Calculated properties

C₁₁H₈N₂ (Cc, no. 9); r2SCAN+rVV10; 2p-projected electron count per C site in the occupied bands: 2.7; centre of gravity of the occupied C 2p states with respect to the top of the valence band: -5.04 eV; 1s-projected electron count per H site in the occupied bands: 0.7; centre of gravity of the occupied H 1s states with respect to the top of the valence band: -6.35 eV; 2p-projected electron count per N site in the occupied bands: 3.6; centre of gravity of the occupied N 2p states with respect to the top of the valence band: -5.07 eV
TiNiIrPt intermetallic (Pmmm, no. 47); DFT-r2SCAN; 5d-projected electron count per Pt site in the occupied bands: 8.9; DOS-weighted average of E − EF over occupied Pt 5d states: -4.25 eV
C₁₁H₁₈O₃S₂ (P2₁, no. 4); r2SCAN+rVV10; 3p-projected electron count per S site in the occupied bands: 4.0; centre of gravity of the occupied S 3p states with respect to the top of the valence band: -2.32 eV
LaAg8Ga4 (I4/mmm); DFT-r2SCAN; 5d-projected electron count per La site in the occupied bands: 2.3; DOS-weighted average of E − EF over occupied La 5d states: -2.33 eV; 4f-projected electron count per La site in the occupied bands: 0.1; DOS-weighted average of E − EF over occupied La 4f states: -2.34 eV; 4d-projected electron count per Ag site in the occupied bands: 9.8; DOS-weighted average of E − EF over occupied Ag 4d states: -5.16 eV
ZnNi₃(P₂O₇)₂ (P2₁/c, no. 14); r2SCAN+U; 3d-projected electron count per Zn site in the occupied bands: 10; centre of gravity of the occupied Zn 3d states with respect to the top of the valence band: -4.77 eV; 3d-projected electron count per Ni site in the occupied bands: 8.2; centre of gravity of the occupied Ni 3d states with respect to the top of the valence band: -2.33 eV; 3p-projected electron count per P site in the occupied bands: 1.1; centre of gravity of the occupied P 3p states with respect to the top of the valence band: -5.66 eV
Ti4CuC2S (P-6m2); DFT-r2SCAN; 3d-projected electron count per Ti site in the occupied bands: 2.8; DOS-weighted average of E − EF over occupied Ti 3d states: -2.72 eV; 3d-projected electron count per Cu site in the occupied bands: 9.7; DOS-weighted average of E − EF over occupied Cu 3d states: -3.14 eV; 2p-projected electron count per C site in the occupied bands: 3.4; DOS-weighted average of E − EF over occupied C 2p states: -3.58 eV
MgHfPdAg intermetallic (F4̄3m, no. 216); DFT-r2SCAN; 5d-projected electron count per Hf site in the occupied bands: 3.2; DOS-weighted average of E − EF over occupied Hf 5d states: -2.33 eV; 4d-projected electron count per Pd site in the occupied bands: 9.3; DOS-weighted average of E − EF over occupied Pd 4d states: -3.53 eV; 4d-projected electron count per Ag site in the occupied bands: 9.7; DOS-weighted average of E − EF over occupied Ag 4d states: -5.72 eV
YScPt4Ga2 (P-6m2); DFT-r2SCAN; 4d-projected electron count per Y site in the occupied bands: 2.0; DOS-weighted average of E − EF over occupied Y 4d states: -2.87 eV; 3d-projected electron count per Sc site in the occupied bands: 1.7; DOS-weighted average of E − EF over occupied Sc 3d states: -2.62 eV; 5d-projected electron count per Pt site in the occupied bands: 9.0; DOS-weighted average of E − EF over occupied Pt 5d states: -3.52 eV
scandium nickel ruthenium boride ScNiRu₂B (P4/mmm, no. 123); DFT-r2SCAN; 3d-projected electron count per Sc site in the occupied bands: 1.7; DOS-weighted average of E − EF over occupied Sc 3d states: -2.11 eV; 3d-projected electron count per Ni site in the occupied bands: 8.7; DOS-weighted average of E − EF over occupied Ni 3d states: -2.26 eV; 4d-projected electron count per Ru site in the occupied bands: 7.3; DOS-weighted average of E − EF over occupied Ru 4d states: -2.42 eV
K2Mg3F8 (C2/m); DFT-r2SCAN; 3p-projected electron count per K site in the occupied bands: 6.0; centre of gravity of the occupied K 3p states with respect to the top of the valence band: -9.08 eV; 2p-projected electron count per F site in the occupied bands: 5.8; centre of gravity of the occupied F 2p states with respect to the top of the valence band: -1.13 eV
TaRuPtCu (F-43m); DFT-r2SCAN; 3d-projected electron count per Cu site in the occupied bands: 9.7; DOS-weighted average of E − EF over occupied Cu 3d states: -2.79 eV
Cs₃In₂Bi₃ intermetallic (Cmcm, no. 63); r2SCAN+rVV10; 5p-projected electron count per Cs site in the occupied bands: 5.9; DOS-weighted average of E − EF over occupied Cs 5p states: -9.88 eV; 5s-projected electron count per In site in the occupied bands: 1.3; DOS-weighted average of E − EF over occupied In 5s states: -5.45 eV; 5p-projected electron count per In site in the occupied bands: 1.9; 6s-projected electron count per Bi site in the occupied bands: 1.7
SnSi₂Te₆ (C2/c, no. 15); r2SCAN+rVV10; 5s-projected electron count per Sn site in the occupied bands: 1.9; centre of gravity of the occupied Sn 5s states with respect to the top of the valence band: -6.22 eV; 5p-projected electron count per Sn site in the occupied bands: 2.0; 3p-projected electron count per Si site in the occupied bands: 2.5; 5s-projected electron count per Te site in the occupied bands: 1.8; centre of gravity of the occupied Te 5s states with respect to the top of the valence band: -11.33 eV
radium tin bromide RaSn₅Br₁₂ (C2/m, no. 12); r2SCAN+rVV10; 5s-projected electron count per Sn site in the occupied bands: 2.0; centre of gravity of the occupied Sn 5s states with respect to the top of the valence band: -5.02 eV; 5p-projected electron count per Sn site in the occupied bands: 1.4; 4p-projected electron count per Br site in the occupied bands: 5.4; centre of gravity of the occupied Br 4p states with respect to the top of the valence band: -2.32 eV
In₂ZrBr₄Cl₂ (C2/m, no. 12); r2SCAN+rVV10; 5s-projected electron count per In site in the occupied bands: 2.0; centre of gravity of the occupied In 5s states with respect to the top of the valence band: -2.10 eV; 5p-projected electron count per In site in the occupied bands: 0.7; 4d-projected electron count per Zr site in the occupied bands: 2.5; 4p-projected electron count per Br site in the occupied bands: 5.3; centre of gravity of the occupied Br 4p states with respect to the top of the valence band: -2.20 eV
Fe₃Co₅ intermetallic (R3̄m, no. 166); DFT-r2SCAN; 3d-projected electron count per Fe site in the occupied bands: 6.7; DOS-weighted average of E − EF over occupied Fe 3d states: -3.41 eV; 3d-projected electron count per Co site in the occupied bands: 7.7; DOS-weighted average of E − EF over occupied Co 3d states: -3.11 eV
Bi4TaO8Cl (P4/mmm); DFT-r2SCAN; 6s-projected electron count per Bi site in the occupied bands: 1.8; centre of gravity of the occupied Bi 6s states with respect to the top of the valence band: -9.01 eV; 6p-projected electron count per Bi site in the occupied bands: 1.3; centre of gravity of the occupied Bi 6p states with respect to the top of the valence band: -3.97 eV; 5d-projected electron count per Ta site in the occupied bands: 2.3; centre of gravity of the occupied Ta 5d states with respect to the top of the valence band: -3.79 eV
Zr₄Ga₃ intermetallic (P6/mmm, no. 191); DFT-r2SCAN; 4d-projected electron count per Zr site in the occupied bands: 3.1; DOS-weighted average of E − EF over occupied Zr 4d states: -1.52 eV; 4s-projected electron count per Ga site in the occupied bands: 1.0; DOS-weighted average of E − EF over occupied Ga 4s states: -6.75 eV; 4p-projected electron count per Ga site in the occupied bands: 2.3; DOS-weighted average of E − EF over occupied Ga 4p states: -3.02 eV
palladium bismuth antimonide Pd₃Bi₂Sb (Cmcm, no. 63); DFT-r2SCAN; 4d-projected electron count per Pd site in the occupied bands: 9.3; DOS-weighted average of E − EF over occupied Pd 4d states: -3.26 eV; 6s-projected electron count per Bi site in the occupied bands: 1.8; DOS-weighted average of E − EF over occupied Bi 6s states: -11.02 eV; 6p-projected electron count per Bi site in the occupied bands: 3.1; DOS-weighted average of E − EF over occupied Bi 6p states: -3.26 eV
Ca2(O2)Br3 (C2/m); r2SCAN+rVV10; 2p-projected electron count per O site in the occupied bands: 4.2; centre of gravity of the occupied O 2p states with respect to the top of the valence band: -3.90 eV; 4p-projected electron count per Br site in the occupied bands: 5.7; centre of gravity of the occupied Br 4p states with respect to the top of the valence band: -1.58 eV
BaPd2In (Pmmn); DFT-r2SCAN; 5p-projected electron count per In site in the occupied bands: 2.3; DOS-weighted average of E − EF over occupied In 5p states: -2.37 eV
Hf2TiIn (P4/mmm); DFT-r2SCAN; 5d-projected electron count per Hf site in the occupied bands: 3.1; DOS-weighted average of E − EF over occupied Hf 5d states: -1.67 eV; 3d-projected electron count per Ti site in the occupied bands: 2.8; DOS-weighted average of E − EF over occupied Ti 3d states: -1.27 eV; 5s-projected electron count per In site in the occupied bands: 1.1; DOS-weighted average of E − EF over occupied In 5s states: -6.55 eV
HfZr₂Au₄Sn₄ intermetallic (I4̄2m, no. 121); DFT-r2SCAN; 5d-projected electron count per Hf site in the occupied bands: 3.0; centre of gravity of the occupied Hf 5d states with respect to the top of the valence band: -2.64 eV; 4d-projected electron count per Zr site in the occupied bands: 3.1; centre of gravity of the occupied Zr 4d states with respect to the top of the valence band: -2.44 eV; 5d-projected electron count per Au site in the occupied bands: 9.4; centre of gravity of the occupied Au 5d states with respect to the top of the valence band: -5.60 eV
magnesium indium niobium oxide Mg₂InNbO₆ (R3, no. 146); DFT-r2SCAN; 5s-projected electron count per In site in the occupied bands: 0.6; centre of gravity of the occupied In 5s states with respect to the top of the valence band: -4.87 eV; 5p-projected electron count per In site in the occupied bands: 0.7; centre of gravity of the occupied In 5p states with respect to the top of the valence band: -3.21 eV; 4d-projected electron count per Nb site in the occupied bands: 2.5; centre of gravity of the occupied Nb 4d states with respect to the top of the valence band: -3.52 eV
sodium thallium selenide NaTlSe (Pnma, no. 62); r2SCAN+rVV10; 6s-projected electron count per Tl site in the occupied bands: 1.7; centre of gravity of the occupied Tl 6s states with respect to the top of the valence band: -5.13 eV; 6p-projected electron count per Tl site in the occupied bands: 1.3; 4p-projected electron count per Se site in the occupied bands: 4.9; centre of gravity of the occupied Se 4p states with respect to the top of the valence band: -1.81 eV
La₄O₄Se₂S (Amm2, no. 38); DFT-r2SCAN; 4p-projected electron count per Se site in the occupied bands: 4.3; centre of gravity of the occupied Se 4p states with respect to the top of the valence band: -2.08 eV; 3p-projected electron count per S site in the occupied bands: 4.8; centre of gravity of the occupied S 3p states with respect to the top of the valence band: -1.46 eV
Sc₆C₂O (C2/m, no. 12); DFT-r2SCAN; 3d-projected electron count per Sc site in the occupied bands: 1.7; DOS-weighted average of E − EF over occupied Sc 3d states: -1.95 eV; 2p-projected electron count per C site in the occupied bands: 3.5; DOS-weighted average of E − EF over occupied C 2p states: -2.66 eV; 2p-projected electron count per O site in the occupied bands: 5.0; DOS-weighted average of E − EF over occupied O 2p states: -6.42 eV
SrPd₂GeSb (P4/nmm, no. 129); DFT-r2SCAN; 4d-projected electron count per Pd site in the occupied bands: 9.4; DOS-weighted average of E − EF over occupied Pd 4d states: -3.39 eV; 4s-projected electron count per Ge site in the occupied bands: 1.6; DOS-weighted average of E − EF over occupied Ge 4s states: -8.53 eV; 4p-projected electron count per Ge site in the occupied bands: 3.0; DOS-weighted average of E − EF over occupied Ge 4p states: -2.89 eV
lanthanum palladium platinum phosphide La₂PdPt₃P₄ (P4̄m2, no. 115); DFT-r2SCAN; 5d-projected electron count per La site in the occupied bands: 2.2; DOS-weighted average of E − EF over occupied La 5d states: -3.37 eV; 4f-projected electron count per La site in the occupied bands: 0.2; DOS-weighted average of E − EF over occupied La 4f states: -2.25 eV; 4d-projected electron count per Pd site in the occupied bands: 9.2; DOS-weighted average of E − EF over occupied Pd 4d states: -3.45 eV
rubidium cadmium arsenide Rb₂Cd₅As₄ (Cmcm, no. 63); r2SCAN+rVV10; 4p-projected electron count per As site in the occupied bands: 4.6; centre of gravity of the occupied As 4p states with respect to the top of the valence band: -2.20 eV
neodymium rhodium germanide NdRh₂Ge₂ (I4/mmm, no. 139); DFT-r2SCAN; 4p-projected electron count per Ge site in the occupied bands: 2.8; DOS-weighted average of E − EF over occupied Ge 4p states: -3.78 eV
CaIrGaSn intermetallic (Cmc2₁, no. 36); DFT-r2SCAN; 5d-projected electron count per Ir site in the occupied bands: 8.3; DOS-weighted average of E − EF over occupied Ir 5d states: -2.60 eV; 4s-projected electron count per Ga site in the occupied bands: 1.3; DOS-weighted average of E − EF over occupied Ga 4s states: -6.49 eV; 4p-projected electron count per Ga site in the occupied bands: 2.4; DOS-weighted average of E − EF over occupied Ga 4p states: -3.14 eV